Calculated properties

crystal & space group & system & method & r2SCAN+U O K-edge energy at the first inflection point [eV] & O K-edge first peak position (r2SCAN+U) [eV] & r²SCAN+U photoabsorption cross section σ at the first maximum of the oxygen K edge [Mb] & highest-intensity peak position in the r2SCAN+U O K-edge XAS [eV] \\
\hline
NaCu(SO4)F & C2/c & element: O, hole: whole & r2SCAN+U, with a whole hole & 531.1 & 531.52 & 0.17 & 536.5 \\